Compound; Space group; Case; Method; Remark; Result
Hf4RhCd; P4/mmm, tetragonal; -; PBEsol; without LO-TO splitting; highest zone-center phonon frequency 173 cm⁻¹
CeAgO; P4/nmm, tetragonal; -; MACE-MPA-0 (machine-learned potential); -; formation energy -2.0 eV per atom
Heusler YPd2In; -; -; HSE06; -; "density of states within about 0.2 eV of the Fermi level 0.414 states/eV per atom; mean Fermi velocity 8.530 10⁵ m/s"
Mg7S2Se3Te2; R3m; +2% biaxial strain in the (0001) plane, other dimensions held; HSE06; -; theoretical smallest direct gap 2.251 eV